C (Fd-3m), interstitial Ar atom (Arᵢ)
functional: r2SCAN meta-GGA
Q_Bader(Ar), q = +2: 0.07 e
Q_Bader(Ar), q = +1: -0.10 e
Q_Bader(Ar), q = 0: -0.13 e

3C-CSi (F-43m), interstitial Ar atom (Arᵢ)
functional: r2SCAN meta-GGA
Q_Bader(Ar), q = +2: -0.12 e
Q_Bader(Ar), q = +1: -0.11 e
Q_Bader(Ar), q = 0: -0.11 e

hafnium oxide HfO₂ (Pca2₁), interstitial Ar atom (Arᵢ)
functional: r2SCAN meta-GGA
Q_Bader(Ar), q = +4: -0.01 e
Q_Bader(Ar), q = 0: -0.04 e
Q_Bader(Ar), q = -1: -0.05 e
Q_Bader(Ar), q = -2: -0.05 e

α-N₄Si₃ (P31c), interstitial Ar atom (Arᵢ)
functional: r2SCAN meta-GGA
remark: may be far off, from a poor partition
Q_Bader(Ar), q = 0: -0.07 e
Q_Bader(Ar), q = -2: -0.08 e

t-O₂Zr, interstitial Ar atom (Arᵢ)
functional: r2SCAN meta-GGA
remark: this charge state isn't settled
Q_Bader(Ar), q = -2: -0.20 e

cuprite Cu₂O, interstitial Ar atom (Arᵢ)
functional: r2SCAN meta-GGA
Q_Bader(Ar), q = 0: -0.06 e

O₄SiZr (I4₁/amd), interstitial Ar atom (Arᵢ)
functional: r2SCAN meta-GGA
Q_Bader(Ar), q = 0: -0.05 e

2H-Se₂W, interstitial Ar atom (Arᵢ)
functional: r2SCAN+rVV10
Q_Bader(Ar), q = 0: -0.05 e

rutile O₂Sn, interstitial Ar atom (Arᵢ)
functional: r2SCAN meta-GGA
Q_Bader(Ar), q = +2: -0.01 e
Q_Bader(Ar), q = 0: -0.08 e

hexagonal La2O3 (P-3m1), interstitial Ar
functional: r2SCAN meta-GGA
Q_Bader(Ar), q = 0: -0.05 e

alpha-SnO (P4/nmm), interstitial Ar
functional: r2SCAN+rVV10
Q_Bader(Ar), q = 0: -0.10 e